First-principles data

Crystal	Space group	System	experiment	Theory	Electron affinity [eV]
ordered In0.6Ga0.4P0.2Sb0.8(100) slab	Imm2	8.8 Å thick film	-	WC	3.88
AlBP2(100) slab	Pmn21	8.6 Å thick film	-	r²SCAN+D3(BJ)	3.86
KLiTlSb(11-20) slab	R3m	4.7 Å thick film	-	HSE12	2.55
diamond cubic Si(311) slab	-	9.8-Å-thick slab passivated with hydrogen	-	HISS	3.36
Rb2NbO3F	-	(100) film, about 10 Å thick, with Na for the outermost Rb	-	DFT (PBEsol)	3.77
KTlAu2Te2(11-20) slab	P-3m1	7.0 Å thick film	-	DFT (r2SCAN)	3.35
TiO2(001) slab	Pnma	9.0 Å thick film	TiO2 (rutile, P42/mnm): electron affinity = 4 eV	DFT (r2SCAN)	3.88
orthorhombic ZnSnN2(010) slab	Pna21	10.1 Å thick film	-	DFT (r2SCAN)	4.93
LiAlP2S6	C2/c	freestanding sheet, layer count 1	-	HSEsol	3.26
CuZnGaSe3(010) slab	Cm	5.9 Å thick film	-	DFT (r2SCAN)	4.09
Na3Ba3AsSb2(10-10) slab	P-62m	14.4 Å thick film	-	BEEF-vdW	2.67
Na5InO4	Pmmn	(010) surface, 7.6 Å film	-	DFT (LDA)	2.53
Ca2CdSbBi	Cmc21	(100) surface, 9.3 Å film	-	N12	3.24
GaAl2N3(100) slab	I-4m2	9.4 Å thick film	-	hybrid DFT (HSE06)	2.87
Ga2Al2NP3	Cm	(010) surface, 3.7 Å film	-	DFT (PBEsol)	3.60
ordered Sn0.25Si0.25Ge0.5(10-10) slab	P-3m1	10.7-Å-thick slab passivated with hydrogen	-	DFT (PBEsol)	4.04